formula & case & theory & remark & Ga 1s binding energy shift in the initial-state approximation, relative to the Ga mean in the pristine film [eV] & Ga 1s binding energy shift without final-state effects, relative to the same atom in the absence of the defect [eV] \\
\hline
reduced-density amorphous InGaZnO$_{4}$ (ρ = 5.53 g cm⁻³) & Ga atom (bonded to 5 O; to 4 O without the defect; 2.43 Å from the defect) at interstitial H (charge -1; as a hydroxyl; nearest metals Ga at 2.4 Å, Zn at 2.5 Å, Zn at 2.5 Å, Zn at 2.9 Å and Ga at 3.1 Å) & r²SCAN & not checked against measurements; a learned potential made the glass; it may ionize in a larger cell; metals trap two of the electrons, and in HSE06 such forms are almost never as stable as charge +1; includes a lasting rearrangement of the glass; without the cell's charged background, about 0.2 eV higher per unit of positive charge; with the core hole its sign may differ & -0.15 & -0.42 \\